Computed values

Task: estimate the GLLB-SC result for GaBP2 in P-4m2 (at 4.5 GPa).
Answer: calculated lowest direct bandgap 0.984 eV